Simulation summary

According to r2SCAN, K2SiB6As (space group R-3m, no. 166) has a net moment of 0.00 μB/atom.

According to r²SCAN+U, MnSbO(BO3) (space group Pnma, no. 62) has a net moment of 0.00 μB/atom.